CHCHC* dissociation to CCHC* + H* at the (0001) surface of ruthenium; rev-vdW-DF2; C-H bond length in the transition state (breaking bond): 1.67 Å; magnitude of the imaginary frequency at the transition state in the rigid-slab approximation: 837 1/cm; q<sub>Bader</sub>(ads) at the TS: -0.95 e; ΔZPE‡ (forward): -0.15 eV
dissociation of adsorbed CH<sub>2</sub>C into CHC* and H* on Si-terminated Mo<sub>5</sub>Si<sub>3</sub>(110); rev-vdW-DF2 (remark: the barrier may be too low, as DFT didn't follow the whole path); C-H bond length in the transition state (breaking bond): 1.79 Å; magnitude of the imaginary frequency at the transition state in the rigid-slab approximation: 532 1/cm; q<sub>Bader</sub>(ads) at the TS: -1.47 e; ΔZPE‡ (forward): -0.17 eV
cyclo[CH<sub>2</sub>CH<sub>2</sub>CH<sub>2</sub>CH<sub>2</sub>CH]* → cyclo[CH<sub>2</sub>CH<sub>2</sub>CH<sub>2</sub>CHCH]* + H* on Rh(211); rev-vdW-DF2; C-H bond length in the transition state (breaking bond): 1.43 Å; magnitude of the imaginary frequency at the transition state in the rigid-slab approximation: 679 1/cm; q<sub>Bader</sub>(ads) at the TS: -0.06 e; ΔZPE‡ (forward): -0.09 eV
the reaction CCCCHO* + O* → CCCCO* + OH* on Mo(110); rev-vdW-DF2; C-H bond length in the transition state (breaking bond): 1.65 Å; length of the forming H-O bond in the transition state: 1.11 Å; magnitude of the imaginary frequency at the transition state in the rigid-slab approximation: 712 1/cm; q<sub>Bader</sub>(ads) at the TS: -3.15 e; ΔZPE‡ (forward): -0.16 eV
dissociation of adsorbed CHC into C2* and H* on Si-terminated NiSi<sub>2</sub>(111); rev-vdW-DF2; C-H bond length in the transition state (breaking bond): 1.48 Å; magnitude of the imaginary frequency at the transition state in the rigid-slab approximation: 1247 1/cm; q<sub>Bader</sub>(ads) at the TS: -1.77 e; ΔZPE‡ (forward): -0.15 eV
the reaction cyclo[CH2CH2CH2CH2CH2CH]* → cyclo[CH2CH2CH2CH2CHCH]* + H* on Mo/N-terminated β-Mo2N(001); rev-vdW-DF2; C-H bond length in the transition state (breaking bond): 1.60 Å; magnitude of the imaginary frequency at the transition state in the rigid-slab approximation: 805 1/cm; q<sub>Bader</sub>(ads) at the TS: -0.44 e; ΔZPE‡ (forward): -0.11 eV
C<sub>2</sub>H<sub>5</sub>(ads) → C<sub>2</sub>H<sub>4</sub>(ads) + H(ads) on CoSi(100) with mixed Co/Si termination; rev-vdW-DF2; C-H bond length in the transition state (breaking bond): 1.53 Å; magnitude of the imaginary frequency at the transition state in the rigid-slab approximation: 820 1/cm; q<sub>Bader</sub>(ads) at the TS: -0.17 e; ΔZPE‡ (forward): -0.11 eV
elementary step cyclo[CH<sub>2</sub>CH<sub>2</sub>CH<sub>2</sub>CHCH]_ads → cyclo[CH<sub>2</sub>CH<sub>2</sub>CHCHCH]_ads + H_ads at the Si-terminated NbSi<sub>2</sub>(10-12) surface; rev-vdW-DF2 (remark: the barrier may be too low, as DFT didn't follow the whole path); C-H bond length in the transition state (breaking bond): 1.70 Å; magnitude of the imaginary frequency at the transition state in the rigid-slab approximation: 652 1/cm; q<sub>Bader</sub>(ads) at the TS: -0.94 e; ΔZPE‡ (forward): -0.16 eV
reaction iPr-amd* + O* → CH3CH(CH2)NC(CH3)NCH(CH3)CH3* + OH* on Co(0001), iPr-amd: N,N'-diisopropylacetamidinate; rev-vdW-DF2; C-H bond length in the transition state (breaking bond): 1.51 Å; length of the forming H-O bond in the transition state: 1.19 Å; magnitude of the imaginary frequency at the transition state in the rigid-slab approximation: 1386 1/cm; q<sub>Bader</sub>(ads) at the TS: -1.58 e; ΔZPE‡ (forward): -0.21 eV
the reaction CH2C(C)OH* → CHC(C)OH* + H* on Cu(111); rev-vdW-DF2; C-H bond length in the transition state (breaking bond): 1.84 Å; magnitude of the imaginary frequency at the transition state in the rigid-slab approximation: 1003 1/cm; q<sub>Bader</sub>(ads) at the TS: -0.87 e; ΔZPE‡ (forward): -0.18 eV
CH<sub>2</sub>NC* dissociation to CHNC* + H* at the (111) surface of iridium; rev-vdW-DF2; C-H bond length in the transition state (breaking bond): 1.43 Å; magnitude of the imaginary frequency at the transition state in the rigid-slab approximation: 704 1/cm; q<sub>Bader</sub>(ads) at the TS: -0.50 e; ΔZPE‡ (forward): -0.13 eV
CH<sub>3</sub>CNCH<sub>3</sub>(ads) → CH<sub>3</sub>CNCH<sub>2</sub>(ads) + H(ads) on IrAl(110) with mixed Al/Ir termination; rev-vdW-DF2 (remark: a stray imaginary mode, so a lower structure may lie near); C-H bond length in the transition state (breaking bond): 1.78 Å; magnitude of the imaginary frequency at the transition state in the rigid-slab approximation: 363 1/cm; q<sub>Bader</sub>(ads) at the TS: -0.52 e; ΔZPE‡ (forward): -0.17 eV